compound  space group  case  method  remark  formation enthalpy [eV]
NbTaLi2O6  R3  v_Li^{×} (site 2 of 2), 40-atom cell, from the pure elements  DFT (PBE)  doubtful: it includes the strain energy of another functional's geometry  5.14
ordered Hf0.5Ti0.5Si  Pmc21  v_Hf^{×} (site 1 of 2), 32-atom cell, from the pure elements  PET-MAD-S 1.6 (machine-learned potential)  -  3.49
Al3Ga2InN6  P3m1  In_Al^{×} (site 2 of 3), 36-atom cell, from the pure elements  DFT (PBE)  -  3.08
HfSiC2  P3m1  v_C^{×} (next to 1 Hf and 3 Si), 32-atom cell, from the pure elements  DFT (PBE)  -  1.77
ordered WS1.5Te0.5  P3m1  Te_W^{×} (next to 6 S), 24-atom cell, from the pure elements  DFT (PBE)  doubtful: it includes the strain energy of another functional's geometry  5.91
Ba2OS  R-3m  v_O^{×}, 28-atom cell, from the pure elements  DFT (PBEsol)  -  5.42
GaIn4As2Sb3  Cm  v_In^{×} (next to 1 As and 3 Sb), 30-atom cell, from the pure elements  r2SCAN meta-GGA  -  2.43
ordered Sc0.8Al0.2N  R-3m  Al_Sc^{×} (site 1 of 2), 40-atom cell, from the pure elements  DFT (PBE)  -  1.99
Sn3Pt2  P63/mmc  B_i^{×}, 30-atom cell, Sn-rich  SevenNet-0 (machine-learned potential)  -  0.97
Hf4C3N  Pm-3m  neutral Hf interstitial, 32-atom cell, from the pure elements  DFT (PBE)  -  11.50
Sc2LaS4I  P4/mmm  v_Sc^{×}, 32-atom cell, from the pure elements  DFT (PBE)  doubtful: it includes the strain energy of another functional's geometry  7.20
InAgAu3  P3m1  v_Au^{×} (next to 2 Ag, 6 Au and 3 In), 30-atom cell, from the pure elements  PET-OMAD-S (machine-learned potential)  -  0.78
WNbCsO6  Imma  v_Cs^{×}, 36-atom cell, from the pure elements  r2SCAN meta-GGA  doubtful: it includes the strain energy of another functional's geometry  5.92
wurtzite AlN  P63mc  neutral N vacancy, 36-atom cell, Al-rich  DFT (PBEsol)  -  3.10
ordered W0.25Mo0.75S2  Pmm2  S_i^{×}, 24-atom cell, from the pure elements  optB88-vdW  doubtful: it includes the strain energy of another functional's geometry  3.72
GaInS3  R3c  v_Ga^{×}, 40-atom cell, from the pure elements  MACE-MPA-0 (machine-learned potential)  -  2.86
fluorite-type Al2Pt  Fm-3m  O_i^{×}, 24-atom cell, Pt-rich  DFT (PBEsol)  -  -1.52
InSc2Y2N5  R3m  Sc_Y^{×} (site 2 of 2), 30-atom cell, from the pure elements  DFT (PBE)  doubtful: it includes the strain energy of another functional's geometry  -0.50
cubic BAs  F-43m  neutral B-on-As antisite, 32-atom cell, As-rich  MACE-MPA-0 (machine-learned potential)  -  1.67
Ga4As3N  P-43m  neutral Ga vacancy, 32-atom cell, from the pure elements  DFT (PBE)  -  2.27
NiMg3F8  P2/m  v_F^{×} (site 1 of 4), 24-atom cell, from the pure elements  DFT (PBEsol)  -  6.31
BiSb3Se2Te4  Cm  Se_Sb^{×} (site 3 of 3), 30-atom cell, from the pure elements  revPBE+D3(BJ)  doubtful: it includes the strain energy of another functional's geometry  1.28
PtHfSi  F-43m  v_Pt^{×}, 24-atom cell, from the pure elements  DFT (PBE)  -  3.06
half-Heusler MnIrSb  -  Ir_Mn^{×}, 24-atom cell, from the pure elements  RPBE  doubtful: it includes the strain energy of another functional's geometry  1.15